[OFR2] tetragonal MgY2Sc (P4mm), neutral magnesium-on-scandium antisite (MgSc), relative to the pure elements, supercell of 32 atoms (remark: doubtful: it includes the strain energy of another functional's geometry): defect formation energy = -0.03 eV
[PBEsol] tetragonal Mg2Y3Sc (P4/mmm): elastic constant C33 = 45.22 GPa, elastic constant C44 = 39.48 GPa, Hill-averaged Poisson ratio = 0.295, speed of sound (longitudinal, polycrystalline) = 4.375 km/s, aggregate shear-wave velocity V_S = 2.358 km/s, Debye temperature from elastic constants = 261.4 K
[PET-OMAD-S (machine-learned potential)] hexagonal TaW4N5 (P-6m2), neutral tantalum-on-tungsten antisite (TaW) (site 2 of 2), relative to the pure elements, supercell of 40 atoms: defect formation energy = -2.30 eV
[LDA] cubic MgZrNi2 (Fm-3m), (110) facet, d_slab = 6.6 Å (remark: doubtful: it includes the strain energy of another functional's geometry): surface energy σ = 1.73 J/m^2